## CaFeB2 (Pnma)
r2SCAN results
ΔE$_{f}$: -0.14 eV/atom

## YTh$_{3}$C$_{4}$ (#166)
r2SCAN results
ΔE$_{f}$: -0.36 eV/atom